Fe3Co5Li8O16 (No. 10) by r2SCAN+U → ΔHf -1.75 eV per atom
Rb3NiF7 (P4/mbm) by r2SCAN+U shifted to the HSE06 gap → long-wavelength limit of the optical refractive index n∞ 1.59, optical permittivity ε_opt 2.53, RI at 589 nm 1.62, long-wavelength birefringence 0.002, optical anisotropy Δn (589 nm) 0.004, constringence 21